DFT results

| Compound | Symmetry | Case | Method | Remark | Ionization potential [eV] |
|---|---|---|---|---|---|
| ScAlO3(001) surface | C2/m, monoclinic | 12.8 Å thick layer | GGA-PBE | - | 6.06 |
| Ga4Te3S | - | 2D form | PW91 | doubtful | 5.59 |
| BaAgAs | P63/mmc | (11-20) surface, 9.1 Å film | GGA-PBEsol | - | 3.41 |
| 1T-HfS2 | - | 2D form, 3-layer slab | HSE06@PBE | - | 6.86 |
| Sc2InN3(10-10) surface | P-3m1, trigonal | 8.4 Å thick layer | GGA-PBEsol | - | 3.73 |
| A-Gd2O3(0001) surface | - | 17.3 Å thick layer | r²SCAN | - | 6.06 |
| ZnSiO3(100) surface | C2/m, monoclinic | 11.8 Å thick layer | LDA | - | 6.80 |
| In2PAs | I-42d | (110) surface, 17.2 Å film | GGA-PBEsol | - | 4.94 |
| Al3B2P2As3(11-20) surface | R3m, rhombohedral | 3.7 Å thick layer | GGA-PBE | - | 5.53 |
| AlGaN2 | - | 2D form | GGA-PBE | - | 5.30 |
| tetradymite-type Sb2SeTe2 | - | 2D form, 2-layer slab | HSE06+D3(BJ) | - | 4.91 |
| CdZrCSe(11-20) surface | P3m1, trigonal | 8.0 Å thick layer | LDA | - | 4.68 |
| SrCaPBr(110) surface | P4/mmm, tetragonal | 9.2 Å thick layer | GGA-PBE | - | 3.35 |
| NaSbO2 | C2/c | (001) surface, 6.6 Å film | vdW-DF-cx | - | 4.68 |
| Si2GeSn(11-20) surface | R3m, rhombohedral | 8.2 Å thick hydrogen-passivated film | GGA-PBEsol | - | 4.60 |
| Cu3In2AlO6 | C2/m | (100) surface, 21.4 Å film | GGA-PBE | - | 5.65 |
| AgCuI2 | P21/m, monoclinic | 2D form, 1-layer | revPBE+D3(BJ) | - | 4.76 |
| Cd2SeTe(11-20) surface | R3m, rhombohedral | 4.5 Å thick layer | GGA-PBE | - | 5.58 |
| InGaSTe(100) surface | Pmn21, orthorhombic | 6.1 Å thick layer | LDA | - | 5.23 |
| InGa2N3(010) surface | Cm, monoclinic | 10.0 Å thick layer | HSE06@PBE | - | 6.01 |
| Ge4I5Br3 | - | 2D form | HSE06 | doubtful | 6.32 |
| SnGe4STe4 | R3m | (11-20) surface, 8.4 Å film | SCAN | - | 4.91 |
| CuPt-type InGaAs2(11-20) surface | - | 8.3 Å thick layer | GGA-PBEsol | - | 4.97 |
| Al4P3As(11-20) surface | R3m, rhombohedral | 9.8 Å thick layer | r²SCAN | - | 5.84 |